| Compound | Case | Theory | Result |
|---|---|---|---|
| protonolysis reaction ReF6(g) + CH3OH(g) → Re(CH3O)F5(g) + HF(g) | - | ωB97X-D3(BJ) | activation entropy at 298 K and 1 bar relative to the separated reactants on the doublet surface -167.0 J/(mol K); ΔE_ZPE (doublet TS minus separated reactants) 2.8 kJ/mol |
| abstraction SiH2I2(g) + NH2(g) → SiHI2(g) + NH3(g) | - | ωB97X-D3(BJ) | activation entropy at 298 K and 1 bar relative to the separated reactants on the doublet surface -126.3 J/(mol K); ΔE_ZPE (doublet TS minus separated reactants) 1.7 kJ/mol |
| the gas-phase oxidative addition Ir(EtCp)(CO) + H2O → IrH(EtCp)(OH)(CO) | - | ωB97X-D3(BJ) | entropy of activation at 298 K with respect to the free reactants (singlet channel, 1 bar standard state) -171.7 J/(mol K); ΔZPE‡ (singlet, relative to separated reactants) 0.5 kJ/mol |
| gas-phase ligand exchange TaH3Cp2 + Al(CH3)3 → TaH3(CH3)Cp + Al(CH3)2Cp | - | ωB97X-D3(BJ) | entropy of activation at 298 K with respect to the free reactants (singlet channel, 1 bar standard state) -203.0 J/(mol K); ΔZPE‡ (singlet, relative to separated reactants) 10.7 kJ/mol |
| gas-phase insertion pathway from Ti(CH3)Cl3 + SiF2 to Ti(SiF2CH3)Cl3 | - | ωB97X-D3(BJ) | entropy of activation at 298 K with respect to the free reactants (singlet channel, 1 bar standard state) -146.2 J/(mol K); ΔZPE‡ (singlet, relative to separated reactants) 1.5 kJ/mol |
| the gas-phase insertion Si(CH3)4 + SiCl2 → CH3Si(CH3)2SiCl2CH3 | - | ωB97X-D3(BJ) | entropy of activation at 298 K with respect to the free reactants (singlet channel, 1 bar standard state) -173.6 J/(mol K); ΔZPE‡ (singlet, relative to separated reactants) 5.6 kJ/mol |
| the gas-phase protolysis Pt(CH3)(cod)F + HF → Pt(cod)F2 + CH4 | cod: 1,5-cyclooctadiene | ωB97X-D3(BJ) | entropy of activation at 298 K with respect to the free reactants (singlet channel, 1 bar standard state) -151.9 J/(mol K); ΔZPE‡ (singlet, relative to separated reactants) -1.6 kJ/mol |
| gas-phase reaction Hf(MeCp)2(CH3)2 + Si(OH)(NH2)3 → Hf(OSi(NH2)3)(MeCp)2(CH3) + CH4 | second reactant: a molecular model of a silanol on nitride; surface modeled: silicon nitride | ωB97X-D3(BJ) | entropy of activation at 298 K with respect to the free reactants (singlet channel, 1 bar standard state) -219.9 J/(mol K); ΔZPE‡ (singlet, relative to separated reactants) 3.1 kJ/mol |
| gas-phase ligand-exchange reaction SnH2(CH3)2 + AlH3 → SnH3(CH3) + AlH2(CH3) | - | ωB97X-D3(BJ) | entropy of activation at 298 K with respect to the free reactants (singlet channel, 1 bar standard state) -152.6 J/(mol K); ΔZPE‡ (singlet, relative to separated reactants) 11.2 kJ/mol |
| gas-phase ligand-exchange reaction TiHCl3 + SiH4 → TiH2Cl2 + SiH3Cl | - | ωB97X-D3(BJ) | entropy of activation at 298 K with respect to the free reactants (singlet channel, 1 bar standard state) -150.2 J/(mol K); ΔZPE‡ (singlet, relative to separated reactants) 10.6 kJ/mol |
| protonolysis channel of the gas-phase Ga(CH3)3 + (CH3)2NNH2 reaction leading to Ga(CH3N(CH3)NH)(CH3)2 + CH4 | - | ωB97X-D3(BJ) | entropy of activation at 298 K with respect to the free reactants (singlet channel, 1 bar standard state) -180.3 J/(mol K); ΔZPE‡ (singlet, relative to separated reactants) -6.0 kJ/mol |
| gas-phase ligand-exchange reaction BBr2CH3 + Al(CH3)3 → BBr(CH3)2 + Al(CH3)2Br | - | ωB97X-D3(BJ) | entropy of activation at 298 K with respect to the free reactants (singlet channel, 1 bar standard state) -190.4 J/(mol K); ΔZPE‡ (singlet, relative to separated reactants) 7.2 kJ/mol |